Nb5Si3 (space group #140), helium interstitial (He_i) / DFT (r2SCAN) / He binding energy (one added atom): -3.52 eV / volume change on inserting one He atom: 4.2 Å3 / ΔM_tot of the cell on adding one He atom: 0.00 Bohr magnetons
Ti5Si3 (space group P63/mcm), interstitial He / DFT (r2SCAN) / He binding energy (one added atom): -2.22 eV / volume change on inserting one He atom: 4.7 Å3 / ΔM_tot of the cell on adding one He atom: 0.00 Bohr magnetons
ZrTi2Ge (space group #123), helium interstitial (He_i) / DFT (r2SCAN) / He binding energy (one added atom): -2.60 eV / volume change on inserting one He atom: 5.1 Å3 / ΔM_tot of the cell on adding one He atom: 0.39 Bohr magnetons
Ti3Nb2Sn3 (space group #193), helium interstitial (He_i) / DFT (r2SCAN) / He binding energy (one added atom): -1.45 eV / volume change on inserting one He atom: 6.9 Å3 / ΔM_tot of the cell on adding one He atom: 3.54 Bohr magnetons
Mn5Si3-type Zr5Si3 (space group #193), helium interstitial (He_i) / DFT (r2SCAN) / He binding energy (one added atom): -2.05 eV / volume change on inserting one He atom: 4.8 Å3 / ΔM_tot of the cell on adding one He atom: 0.00 Bohr magnetons
La3Ni4Si4 (space group I4/mmm), interstitial He / DFT (r2SCAN) / He binding energy (one added atom): -0.73 eV / volume change on inserting one He atom: 17.6 Å3 / ΔM_tot of the cell on adding one He atom: 0.00 Bohr magnetons
YTaC2 (space group #227), helium interstitial (He_i) / DFT (r2SCAN) / He binding energy (one added atom): -2.87 eV / volume change on inserting one He atom: 4.0 Å3 / ΔM_tot of the cell on adding one He atom: 0.00 Bohr magnetons
Ti3Al (space group #194), helium interstitial (He_i) / DFT (r2SCAN) / He binding energy (one added atom): -3.24 eV / volume change on inserting one He atom: 4.5 Å3 / ΔM_tot of the cell on adding one He atom: 0.00 Bohr magnetons